Calculated properties

- bare Cu(111), surface Cu atom (bonded to 9 Cu, and to Cl of the adsorbate; level with the adsorbate-free surface's top heavy atom; one of 2 alike) beside intact adsorbed CCl4, coverage 1.14 per nm²: PBEsol ΔSCF on r2SCAN+rVV10 geometries (remark: its lab check passed, but had no case like this; at best metastable, as a reacted form is lower) core-level Cu 2p3/2 binding energy (from the Fermi level, calibrated to one measured line) 932.62 eV, core-level Cu 2p3/2 binding-energy shift (relative to the substrate's own line) -0.19 eV